Calculated properties

Ag4 Pd3 Pt1 [Immm, No. 71] / r²SCAN / states at Fermi level with spin-orbit coupling 0.47 per eV per atom
B1 Ca1 Ni1 Pt3 [Cmmm, No. 65] / r²SCAN / states at Fermi level with spin-orbit coupling 0.47 per eV per atom / cohesive energy with spin-orbit coupling 5.33 eV/atom
Ge1 Hf1 Pd5 [P4/mmm, No. 123] / r²SCAN / states at Fermi level with spin-orbit coupling 0.19 per eV per atom
Sb2 Ta1 [C2/m, No. 12] / r²SCAN / states at Fermi level with spin-orbit coupling 0.11 per eV per atom